Simulation summary

At the r2SCAN level, P1 Pt14 Te13 (space group R3) shows a density of 11.17 g/cc, a ΔE vs. competing phases of 28 meV per atom, an E<sub>coh</sub> of 4.39 eV/atom and a density of states at the Fermi energy of 0.46 per eV per atom. According to HSEsol, CdAs2 (space group I4122) has a calculated lowest direct bandgap of 1.47 eV, a density of 5.94 g/cc and a ΔE vs. competing phases of -35 meV per atom. Measurements on it find a density of 5.8 g/cm³ (tetragonal). At the r2SCAN+rVV10 level, the (001) surface of Ac1 Cl3 La2 O6 W1 (space group P2<sub>1</sub>/m) shows a surface energy per unit area of 0.7 J/m^2. According to r2SCAN+U, Al1 O8 Ti3 (space group P2/m) has a bulk modulus B<sub>0</sub> of 224 GPa.